First-principles data

According to PBE, K3P (space group P6_3/mmc) has a V/N of 36.0 Å³ per atom.
At the PBE level, TiMoCN (space group P3m1) (-1% uniaxial strain along [0001]) shows a V/N of 10.3 Å³ per atom.
According to PET-OMAD-S (machine-learned potential), TiHfCN (space group P4/mmm) (-0.8% uniaxial strain along [001]) has a V/N of 10.8 Å³ per atom.
At the LDA level, PtNiGeSi (space group Pm) shows a V/N of 13.8 Å³ per atom.
According to rev-vdW-DF2, TaReSe3Te (space group P3m1) has a V/N of 22.4 Å³ per atom.
At the SevenNet-0 (machine-learned potential) level, Sn2S3Se (space group Ima2) shows a V/N of 25.4 Å³ per atom.
At the PET-OMat-S (machine-learned potential) level, SnGeO4 (space group Cmmm) (+2% biaxial strain in the (001) plane) shows a V/N of 11.5 Å³ per atom.
According to r2SCAN, NaIn2 (space group I4/mmm) has a V/N of 26.0 Å³ per atom.